DFT-HSE06 gives AlAs3GaIn2P (space group Cm) a theoretical energy band gap of 1.3 eV.
SevenNet-l3i5 (machine-learned potential) gives C3MoNbZr2 (space group R3m) an enthalpy of formation of -0.5 eV/atom.
DFT-PBEsol gives Ru3Si4W (space group R3) (+2.25% shear strain between [11-20] and [1-100]) a lowest zone-center optical phonon frequency (negative if imaginary) of 136.4 cm⁻¹.
HSE12 predicts that AsAuCa (space group P6_3mc) (on the lattice of CaAuSb) has a theoretical energy band gap of 0.0 eV.